First-principles data

Crystal  Symmetry  System  Theory  Result
Mo2O7Y2  Fd-3m, cubic  +2% biaxial strain parallel to (001)  PBEsol+DMFT  calculated band gap 0.00 eV
V4N  Pm-3m  +1% biaxial strain in the (110) plane, other dimensions held  MVS  density of states within about 0.2 eV of the Fermi level 1.198 states/eV per atom
α-CdP2  -  -1% biaxial strain parallel to (100)  DFT (r2SCAN)  electron effective mass 0.50 electron masses
Al5CoMn4  P4/mmm, tetragonal  -  SOGGA11  reflectance at 589 nm 50.64 %; refractive index at 589 nm 2.470; extinction coefficient at 589 nm 2.824; refractive index at 193 nm 1.885; extinction coefficient at 193 nm 2.703